Simulation summary

At the DFT-r2SCAN level, AlPd2 (Cmmm, #65) shows a magnetic moment per atom of 0.00 μB per atom.